DFT results

r2SCAN gives Mg₃TaRh₄ (R3̄m, rhombohedral) a reflectivity at 450 nm of 51 %, a reflectivity at 550 nm of 49 %, a reflectivity at 633 nm of 55 % and a reflectivity at 650 nm of 56 %.